Simulation summary

Formula & Symmetry & System & Theory & Remark & Result \\
\hline
Rb$_{4}$I$_{3}$BrF$_{4}$ & Amm2, no. 38 & - & r2SCAN meta-GGA & - & lattice constant a 5.846 Å; lattice constant b 5.849 Å; lattice constant c 20.77 Å; density 4.108 g/cm³; mean distance to the nearest neighbour 2.635 Å; shortest distance from F to its first shell of neighbours 2.474 Å \\
Ca$_{2}$PF & Pmmn, no. 59 & +3% biaxial strain in the (001) plane, other dimensions held & DFT (PBEsol) & - & energy relative to the unstrained cell 15.64 meV/atom; mean in-plane stress, positive in tension 3.766 GPa \\
ordered AgAlS$_{0.5}$Se$_{1.5}$ & C2, no. 5 & - & DFT (PBEsol) & - & bulk modulus 48 GPa \\
ScYAl$_{2}$N$_{4}$ (scandium yttrium aluminum nitride) & P2/m, no. 10 & - & r2SCAN meta-GGA & - & energy of formation -1.60 eV per atom \\
Al$_{4}$InNPAs$_{3}$ & Cm, no. 8 & - & GFN1-xTB (tight binding) & - & volume 20.2 Å³ per atom \\
Be2Si2P3Bi & C2 & - & TASK & - & hole mass (harmonic mean over directions) 0.295 m_e \\
GeTe$_{2}$ & Fdd2, no. 43 & -3% biaxial strain in the (001) plane & r2SCAN meta-GGA & - & lowest optical phonon at the zone centre (negative if imaginary) 12.43 cm⁻¹ \\
In$_{2}$Ga$_{3}$AlSb$_{6}$ (indium gallium aluminum antimonide) & Pmm2, no. 25 & - & PET-MAD-S 1.6 (machine-learned potential) & - & energy of formation -0.23 eV per atom \\
OsGaCl$_{6}$ (osmium gallium chloride) & R$\bar{3}$m, no. 166 & - & MVS & not the ground state & largest spin moment on one atom 0.821 μB \\
AgGa$_{2}$AsTe$_{2}$ & I$\bar{4}$m2, no. 119 & - & DFT-LDA & - & volume 26.5 Å³ per atom \\
NaAgF$_{2}$ (sodium silver fluoride) & P2$_{1}$/m, no. 11 & -1% uniaxial strain along [100] & r²SCAN+D3(BJ) & - & static permittivity 8.8 \\
GeBi$_{4}$Te$_{7}$ & P$\bar{3}$m1, no. 164 & -3% biaxial strain in the (0001) plane & GFN1-xTB (tight binding) & - & lowest optical phonon at the zone centre (negative if imaginary) -140.3 cm⁻¹ \\